First-principles data

scalar-relativistic r²SCAN run on pair of neutral Lu and Pb atoms in vacuum, lowest-energy electronic state found finished: highest occupied orbital eigenvalue ε_H at 0.45 Å = -4.02 eV, highest occupied orbital eigenvalue ε_H at 0.5 Å = -3.77 eV, highest occupied orbital eigenvalue ε_H at 0.6 Å = -3.84 eV, highest occupied orbital eigenvalue ε_H at 0.7 Å = -4.92 eV, highest occupied orbital eigenvalue ε_H at 0.8 Å = -4.85 eV, highest occupied orbital eigenvalue ε_H at 0.9 Å = -4.73 eV